DFT results

Al2FeMn (Fm-3m), neutral Al-site vacancy, supercell of 32 atoms by HSE06 hybrid DFT (remark: doubtful) → total spin magnetic moment of the cell 45.88 μ_B
Cu2TiHfSi4 (P4mm) by r2SCAN meta-GGA → atomic volume 14 Å3/atom
Mo3VTa2 (P4/mmm) by HSEsol → average DOS within approximately ±0.2 eV of the Fermi level 0.624 states/eV per atom
Mo6IrCu (Pm-3), Ag substituting for Cu, 1 in 4 by DFT (PBEsol) → average DOS within approximately ±0.4 eV of the Fermi level 0.974 states/eV per atom
Ta4SrO11 (P6322), Mn at the Ta position (site 2 of 2), 1 out of 8 by r2SCAN meta-GGA → substitution energy 6.6 eV
TiHf7C6N2 (Cm), B at the N position (site 2 of 2), 1 out of 4 by OFR2 → average DOS within approximately ±0.4 eV of the Fermi level 0.152 states/eV per atom
FeSrO2Cl (C2/m) by r2SCAN+rVV10 (remark: not the ground state) → magnetic moment 1.0 μB/atom
Al2CuCo (Fm-3m), (110) facet, 10.2 Å thick by WC (remark: doubtful: it includes the strain energy of another functional's geometry) → E_surf 1.6 J/m^2
kesterite SnZnCu2Se4, Ru at the Sn position, 1 out of 4 by DFT-LDA (remark: doubtful: it includes the strain energy of another functional's geometry) → substitution energy 2.1 eV
TiCoNiCu (F-43m) by mBEEF → average DOS within approximately ±0.4 eV of the Fermi level 0.538 states/eV per atom
Ti2CoSi2 (P4/mbm), (100) facet, 5.9 Å thick by r2SCAN meta-GGA → mean nearest-neighbour (NN) spacing 2.393 angstrom, film thickness measured between the outermost atomic centers 4.983 angstrom, minimum nearest-neighbour distance 2.248 angstrom
Rb3WO3F3 (R3), As substituting for O, 1 in 9 by HSE06 hybrid DFT (remark: doubtful) → calculated largest spacing between adjacent energy levels near the Fermi level 1.345 eV